DFT results

| formula | space group | system | functional | isotropic shear modulus μ (Hill approximation) [GPa] | polycrystalline Young's modulus (Hill) [GPa] | Voigt-Reuss-Hill Poisson ratio ν_VRH | longitudinal sound speed in the polycrystalline material [km s⁻¹] | transverse sound velocity v_t of the polycrystalline aggregate [km s⁻¹] | Debye temperature Θ_D from the average sound velocity [K] |
|---|---|---|---|---|---|---|---|---|---|
| monoclinic Ta₂Pd₅Ir₅ | P2/m | superlattice period 1 + 1 | PET-OMAD-S (machine-learned potential) | 130.9 | 337.0 | 0.287 | 5.001 | 2.733 | 370.9 |
| orthorhombic RhPt₂AlGa | Cmmm | superlattice period 1 + 1 | PET-OMat-S (machine-learned potential) | 41.65 | 115.8 | 0.390 | 4.201 | 1.787 | 243.8 |
| orthorhombic Co₆Al₅Ge | Cmmm | - | MACE-MPA-0 (machine-learned potential) | 105.3 | 267.6 | 0.270 | 7.066 | 3.963 | 580.4 |
| MgZnO2 | P4/nmm | 2 + 2 superlattice | PBEsol | 93.93 | 238.6 | 0.270 | 7.509 | 4.213 | 658.0 |